Calculated properties

r²SCAN run on Ba2BiV2O7(PO4) (space group P2_1/c) finished: m* of holes at 2° from the c-axis = 8.4 m₀, effective mass of holes in the b direction = 10 m₀
r2SCAN+rVV10 run on Na2InPuI6 (space group R3) finished: hole effective mass in the ab plane = 1.6 m₀, c-axis hole effective mass = 1.9 m₀
r²SCAN run on CaTaSbO6 (space group P-31c) finished: hole effective mass in the ab plane = 8.1 m₀, c-axis hole effective mass = 5.4 m₀
r2SCAN+rVV10 run on AlCl3 (space group R-3) finished: hole effective mass in the ab plane = 4.0 m₀, c-axis hole effective mass = 5.0 m₀
r2SCAN+rVV10 run on CsRa2I5 (space group Immm) finished: m*h,a = 7.2 m₀, effective mass of holes in the b direction = 11 m₀, c-axis hole effective mass = 24 m₀
r²SCAN run on ordered Mg0.5Cd0.5S (space group P-4m2) finished: hole effective mass in the ab plane = 0.98 m₀, c-axis hole effective mass = 3.7 m₀
r²SCAN run on Na2Li3CuO4 (space group C2/m) finished: hole effective mass mh* at 5° to the [101] axis = 1.3 m₀, effective mass of holes in the b direction = 3.2 m₀, hole effective mass mh* at 9° to the [10−1] axis = 24 m₀
r²SCAN run on Li6US6 (space group R-3m) finished: hole effective mass in the ab plane = 0.87 m₀, c-axis hole effective mass = 1.4 m₀
r2SCAN+U run on Zn2TaMoO6 (space group P21/m) finished: hole effective mass mh* at 7° to the [101] axis = 4.5 m₀, effective mass of holes in the b direction = 6.1 m₀, hole effective mass mh* at 7° to the [10−1] axis = 10 m₀
r2SCAN+U run on LiVMoO4Cl (space group P2_1/m) finished: effective mass of holes in the b direction = 7.6 m₀, hole effective mass mh* at 4° to the [101] axis = 35 m₀
r²SCAN run on Ba6Bi2Al12O27 (space group R3) finished: c-axis hole effective mass = 4.2 m₀
r²SCAN run on Ti2O(PO4)2 (space group C2/m) finished: effective mass of holes in the b direction = 1.4 m₀, hole effective mass at 12° from the a* axis = 7.0 m₀, m* of holes at 12° from the c-axis = 11 m₀
r²SCAN run on Ra2BiTaO6 (space group C2/m) finished: m* of holes at 8° from the c-axis = 0.39 m₀, hole effective mass at 8° from the a* axis = 0.40 m₀, effective mass of holes in the b direction = 0.41 m₀
r2SCAN+U run on CrVF6 (space group R-3) finished: hole effective mass in the ab plane = 25 m₀, c-axis hole effective mass = 11 m₀
r²SCAN run on CaCu2O4 (space group Pbcm) finished: m*h,a = 3.1 m₀, c-axis hole effective mass = 6.7 m₀, effective mass of holes in the b direction = 20 m₀
r2SCAN+U run on AgZnCo2F8 (space group Cmmm) finished: c-axis hole effective mass = 4.4 m₀, m*h,a = 45 m₀
r2SCAN+rVV10 run on Rb2RuCl4F2 (space group C2/m) finished: hole effective mass perpendicular to the ab plane = 2.1 m₀, effective mass of holes in the b direction = 2.1 m₀
r2SCAN+U+rVV10 run on Rb3Tl3MnCl8 (space group R-3m) finished: hole effective mass in the ab plane = 21 m₀, c-axis hole effective mass = 6.6 m₀
r²SCAN run on AcBO3 (space group Pnma) finished: effective mass of holes in the b direction = 1.1 m₀, c-axis hole effective mass = 5.8 m₀, m*h,a = 17 m₀
r2SCAN+rVV10 run on CdInPSe (space group R3m) finished: hole effective mass in the ab plane = 0.43 m₀, c-axis hole effective mass = 1.1 m₀
r²SCAN run on BiNb3O9 (space group P21/m) finished: effective mass of holes in the b direction = 1.6 m₀, hole effective mass at 32 degrees from the crystallographic a direction = 2.2 m₀, mh* (32° from c*) = 3.4 m₀
r²SCAN run on K2BiInO4 (space group P2/m) finished: hole effective mass at 2 degrees from the crystallographic a direction = 0.89 m₀, effective mass of holes in the b direction = 2.9 m₀, mh* (2° from c*) = 4.6 m₀
r2SCAN+rVV10 run on BaAg2SiSe2S2 (space group C2) finished: m* of holes at 21° from the c-axis = 0.33 m₀, hole effective mass at 21° from the a* axis = 0.42 m₀, effective mass of holes in the b direction = 0.63 m₀
r2SCAN+U run on SrGdCoO4 (space group I4mm) finished: hole effective mass in the ab plane = 3.3 m₀, c-axis hole effective mass = 15 m₀
r²SCAN run on Sr4ScRh2O9 (space group P321) finished: hole effective mass in the ab plane = 37 m₀
r2SCAN+rVV10 run on K3CeBi3S8 (space group R-3m) finished: hole effective mass in the ab plane = 1.4 m₀, c-axis hole effective mass = 14 m₀
r²SCAN run on LaAcCrN4 (space group P2_1/m) finished: effective mass of holes in the b direction = 3.4 m₀, hole effective mass at 4 degrees from the crystallographic a direction = 6.2 m₀, mh* (4° from c*) = 8.3 m₀
r2SCAN+rVV10 run on chalcopyrite ZnGeSb2 finished: hole effective mass in the ab plane = 0.25 m₀, c-axis hole effective mass = 0.22 m₀
r2SCAN+U run on NiAl2O4 (space group P4122) finished: hole effective mass in the ab plane = 14 m₀, c-axis hole effective mass = 5.5 m₀
r²SCAN run on Na3Mg2P5O16 (space group P2/c) finished: m*h,a = 3.1 m₀
r²SCAN run on NaAgCu2F8 (space group I-4) finished: hole effective mass in the ab plane = 1.6 m₀
r2SCAN+U+rVV10 run on YCrF6 (space group C2/m) finished: hole effective mass mh* at 19° to the [10−1] axis = 9.3 m₀, hole effective mass mh* at 16° to the [101] axis = 12 m₀